formula, space group, method, crystal density [g/cm^3], ⟨dNN⟩ [Å], cell parameter a [Å], c-axis lattice parameter [Å], mean bond length between the Co site and its 6 nearest neighbours [Å]
MgCoSn2O6, R3, r2SCAN, 6.112, 2.038, 5.279, 14.07, 2.147